Simulation summary

| Formula | Space group | Case | Theory | Result |
|---|---|---|---|---|
| tristrontium silicate | I4/mcm, #140 | point defect La_Sr (10-fold site), substitution level 1/12 | MACE-MPA-0 (machine-learned potential) | ΔE_sub -0.06 eV |
| BaLaZn2Si2 | P-3m1, #164 | point defect Ga_Zn, substitution level 1/8 | PBEsol | DOS within ~0.4 eV of EF 0.518 states/eV per atom |
| Ca2HfZr3Ir4 | C222, #21 | - | BEEF-vdW | heat of formation -0.70 eV per atom |
| Ti3Nb2Ru5 | P4/mmm, #123 | (110)-oriented surface, 6.5 Å thick film | r²SCAN | calculated band-gap energy 0.00 eV |